{"compound": "rearranged form of fluorinated wurtzite ZnO(10-10), with F", "system": "recoil ejection of O from the surface, kick 50° from the outward normal at a random open azimuth to the O atom, which has 3 O-Zn bonds to the surface and lies 1.73 Å below the highest atom, 1.34 nm² cell at 0 K", "method": "DFT (r2SCAN)", "mean O-Zn bond length between it and the substrate before the kick [Å]": 1.89, "net atomic charge from Bader analysis of the O atom about to be kicked [e]": -1.20, "mean partial charge from Bader analysis on the zinc attached to it before momentum transfer [e]": 1.35}